{"compound": "Zr2GaLu3F20", "space_group": "Pmn21", "method": "r2SCAN, of the electrons alone, at long wavelengths", "refractive index n": 1.440, "optical birefringence": 0.031}
{"compound": "ordered Mg1.5Hg0.5Pd", "space_group": "P4/mmm", "method": "r2SCAN meta-GGA", "solar absorptivity of a planar surface [%]": 19, "−Re(ε)/Im(ε) at a wavelength of 800 nm": 1.51, "reflectance R at λ = 800 nm [%]": 81, "light transmittance τv of a layer of thickness 10 nm under daylight illumination [%]": 30}
{"compound": "BiCoZr", "space_group": "F-43m", "method": "r2SCAN meta-GGA", "volumetric mass density [g/cm3]": 10.09, "E_compound − E_competing phases [meV per atom]": -94, "E_coh per atom [eV/atom]": 4.65}
{"compound": "CaNiAl2", "space_group": "Cmcm", "system": "wavelength: 633, thickness: 10", "method": "DFT (PBEsol)", "a* − b*": 3}
{"compound": "AgOCN", "space_group": "P21/m", "expt.": "density = 4 g/cm³ (cyanate)", "method": "r2SCAN+D4", "volumetric mass density [g/cm3]": 4.37, "E_compound − E_competing phases [meV per atom]": 231}
{"compound": "FrLaO2", "space_group": "P4/nmm", "method": "HSE06 hybrid DFT", "formation energy [eV/atom]": -2.52}
{"compound": "Y2Ru2In", "space_group": "P4/mbm", "method": "r2SCAN meta-GGA", "volumetric mass density [g/cm3]": 7.74, "E_compound − E_competing phases [meV per atom]": 58, "E_coh per atom [eV/atom]": 5.05, "DOS at EF [per eV per atom]": 0.57}
{"compound": "Bi2Pd3K", "space_group": "P6/mmm", "method": "r2SCAN meta-GGA", "volumetric mass density [g/cm3]": 8.94, "E_coh per atom [eV/atom]": 3.21, "DOS at EF [per eV per atom]": 0.531}
{"compound": "InMnLi2O4", "space_group": "P4/mmm", "method": "r2SCAN meta-GGA", "formation energy [eV/atom]": -1.97}
{"compound": "KNaB2O4", "space_group": "R3", "method": "DFT (PBEsol)", "remark": "without LO-TO splitting", "maximum zone-center phonon frequency (no LO-TO splitting) [cm-1]": 1529}
{"compound": "AsH3", "space_group": "R3m", "method": "r2SCAN meta-GGA", "formation energy [eV/atom]": 0.09}
{"compound": "LiSCN", "space_group": "Pnma", "method": "r2SCAN meta-GGA", "net magnetization [μ_B/atom]": 0.00}
{"compound": "Mg3Ag2Sn3", "space_group": "Imm2", "method": "r2SCAN meta-GGA", "formation energy [eV/atom]": -0.07}
{"compound": "BiMgK", "space_group": "P4/nmm", "method": "r2SCAN+rVV10, averaged at 300 K", "mean hole effective mass mh* [m_e]": 0.53}
{"compound": "orthorhombic SiS2", "method": "r2SCAN+rVV10", "calculated Kane energy at the minimum direct band gap [eV]": 0.02}
{"compound": "Hg2Sb2Te3", "space_group": "R-3m", "method": "r2SCAN+rVV10", "volumetric mass density [g/cm3]": 7.98, "E_compound − E_competing phases [meV per atom]": 48, "E_coh per atom [eV/atom]": 2.16, "DOS at EF [per eV per atom]": 0.14}